{"formula": "ordered Zr0.5Ti0.5TaSi2", "sg": "Pmm2, #25", "xc": "DFT-PBE", "remark": "doubtful: it includes the strain energy of another functional's geometry", "formation enthalpy [eV atom⁻¹]": -0.35}
{"formula": "GeTiCSn", "sg": "P3m1, #156", "xc": "PET-OMAD-S (machine-learned potential)", "formation enthalpy [eV atom⁻¹]": 0.45}
{"formula": "CdHgSeTe", "sg": "P3m1", "xc": "DFT-PBE", "formation enthalpy [eV atom⁻¹]": -0.35}
{"formula": "Ca2OCl2", "sg": "Cmmm, #65", "xc": "SevenNet-0+D3(BJ) (machine-learned potential)", "formation enthalpy [eV atom⁻¹]": -2.63}
{"formula": "LiLaCdP2", "sg": "Pmmm", "xc": "MACE-MPA-0 (machine-learned potential)", "formation enthalpy [eV atom⁻¹]": -0.74}
{"formula": "W3S5Se", "case": "sheet", "xc": "TPSS", "remark": "doubtful: it includes the strain energy of another functional's geometry", "formation enthalpy [eV atom⁻¹]": -0.76}
{"formula": "GeSi2O6", "sg": "C2", "xc": "rVV10", "formation enthalpy [eV atom⁻¹]": -2.47}
{"formula": "PbGeCSi", "sg": "P3m1", "xc": "rev-vdW-DF2", "formation enthalpy [eV atom⁻¹]": 0.75}
{"formula": "CaPbHf2O6", "sg": "P4mm, #99", "xc": "DFT-PBEsol", "remark": "doubtful", "formation enthalpy [eV atom⁻¹]": -3.02}
{"formula": "CoMnSSe", "sg": "R3m, #160", "xc": "DFT-r2SCAN", "remark": "doubtful: it includes the strain energy of another functional's geometry", "formation enthalpy [eV atom⁻¹]": -0.46}
{"formula": "ordered Ba4BiAs0.5P0.5", "sg": "Amm2, #38", "xc": "MACE-MPA-0 (machine-learned potential)", "formation enthalpy [eV atom⁻¹]": -0.75}
{"formula": "Ba2OsAlO6", "sg": "Fm-3m, #225", "xc": "MACE-MPA-0 (machine-learned potential)", "remark": "not the ground state", "formation enthalpy [eV atom⁻¹]": -2.38}
{"formula": "Cu2ScGaO4", "sg": "P-3m1, #164", "xc": "DFT-PBE", "formation enthalpy [eV atom⁻¹]": -1.81}
{"formula": "In4SSeTe4", "sg": "C2/m", "xc": "SevenNet-l3i5 (machine-learned potential)", "remark": "doubtful: it includes the strain energy of another functional's geometry", "formation enthalpy [eV atom⁻¹]": -0.29}
{"formula": "RuNi", "sg": "Pm-3m", "xc": "WC", "formation enthalpy [eV atom⁻¹]": 0.28}
{"formula": "ordered K1.5Na1.5Cu3As2", "sg": "Cm, #8", "xc": "DFT-PBEsol", "formation enthalpy [eV atom⁻¹]": -0.24}
{"formula": "GeSi2N4", "sg": "I-42d, #122", "xc": "DFT-PBEsol", "remark": "doubtful: it includes the strain energy of another functional's geometry", "formation enthalpy [eV atom⁻¹]": -0.92}
{"formula": "NbW3S8", "sg": "P-6m2, #187", "xc": "PBE+D3(BJ)", "formation enthalpy [eV atom⁻¹]": -0.99}
{"formula": "In5AlAs2Sb4", "sg": "P3m1, #156", "xc": "DFT-PBE", "formation enthalpy [eV atom⁻¹]": -0.15}
{"formula": "ordered In0.5Ga0.5Se", "sg": "R3m, #160", "xc": "PET-OMAD-S+D3(BJ) (machine-learned potential)", "formation enthalpy [eV atom⁻¹]": -0.45}
{"formula": "In2GaP2Sb", "sg": "P3m1, #156", "xc": "DFT-PBEsol", "formation enthalpy [eV atom⁻¹]": -0.10}
{"formula": "LiCaSn2", "sg": "F-43m, #216", "xc": "DFT (LDA)", "remark": "doubtful: it includes the strain energy of another functional's geometry", "formation enthalpy [eV atom⁻¹]": -0.33}
{"formula": "Sn2LaTaO6", "sg": "C2/m, #12", "xc": "revPBE", "remark": "doubtful: it includes the strain energy of another functional's geometry", "formation enthalpy [eV atom⁻¹]": -2.16}
{"formula": "Pb7SiC8", "sg": "P3m1, #156", "xc": "optB88-vdW", "formation enthalpy [eV atom⁻¹]": 1.42}